Calculated properties

Formula, System, Theory, Shortest S-Cu distance [Å], Shortest S-S distance [Å], Bader charge of the S solute [e], "Expansion normal to the boundary, relative to the clean one [Å]"
S impurity at the fcc Cu Σ9 (221)[1-10] symmetric tilt GB, "on Cu sites, solute coverage 5.21 atoms/nm²", r2SCAN, 2.31, 2.53, -0.63, 0.11